Simulation summary

compound, space group, system, functional, workfunction [eV]
orthorhombic BaIrIn₂, #63, (001) surface plane, r²SCAN+rVV10, 3.71
TiNb5, C2/m, (010) surface, r²SCAN, 4.57
orthorhombic V₅GaC₂, #71, (103) surface plane, r²SCAN, 4.93
orthorhombic Ca₂InN, #63, (021) surface plane, r²SCAN, 2.58
tetragonal DyCu₄Zn₂, #139, (001) surface plane, r²SCAN, 4.00
orthorhombic Sc₂Mg₃Ni₂, #65, "(010) surface plane, ISPIN = 1", r²SCAN, 3.65
CuAl2-type Ta₂Ni, -, "(332) surface plane, ISPIN = 1", r²SCAN, 4.32
monoclinic BaSr₂Au₂, #11, (102) surface plane, r²SCAN, 2.60